First-principles data

LDA against the same mixture relaxed again gives Th2GeN2 in I4/mmm, no. 139 (compare: mixture) a LDA energy relative to the mixture of competing phases of 101 meV/atom. LDA against the same mixture relaxed again gives Na6Ag7 in R-3m, no. 166 (compare: mixture) a LDA energy relative to the mixture of competing phases of 9 meV/atom. LDA against the same mixture relaxed again predicts that YAM (Y4Al2O9) (compare: mixture) has a LDA energy relative to the mixture of competing phases of 60 meV/atom. LDA against the same mixture relaxed again gives Ti3S in Cmcm, no. 63 (compare: mixture) a LDA energy relative to the mixture of competing phases of -17 meV/atom. LDA against the same mixture relaxed again predicts that NbRh6Be5 in Immm, no. 71 (compare: mixture) has a LDA energy relative to the mixture of competing phases of 2 meV/atom. LDA against the same mixture relaxed again predicts that SrZrSe3 in Pnma, no. 62 (compare: mixture) has a LDA energy relative to the mixture of competing phases of -1 meV/atom.